Calculated properties

Calculations on NbCl5 adsorbed on fluorinated α-Al2O3(0001), with 15.3 bridging F per nm² (coverage 0.73 per nm², intact) with r2SCAN+rVV10 yield a shortest nonbonded Nb···F distance between adsorbate Nb and surface F of 3.64 Å and a maximum adsorption-induced Nb–Cl bond length change of -0.036 Å.